Computed values

Q: What does r2SCAN+rVV10 give for La3OSc (Pm-3m)?
A: The volume is 26.6 Å³/atom.

Q: What does r²SCAN give for W3B (Cmcm)?
A: The volume is 13.3 Å³/atom.

Task: estimate the r²SCAN result for a V_C^{×} center in C3NbZr2 (P-3m1).
Answer: change of the net moment by a vacancy 0.00 μB

Q: What does a search for hops corrected in HSE06 (with a learned potential, which alone relaxed some or all structures) give for Na8O18Si7 (R-3m) (ion: Cu, by: interstitial, directions: 1) (remark: here with no correction for the supercell's size)?
A: The migration barrier for interstitial Cu along the easiest path, by HSE06 is 1.643 eV.